| crystal | symmetry | theory | remark | electron band mass [m_e] |
|---|---|---|---|---|
| triclinic Au$_2$AsPSe$_8$ | P1, No. 1 | optB88-vdW | doubtful | 0.55 |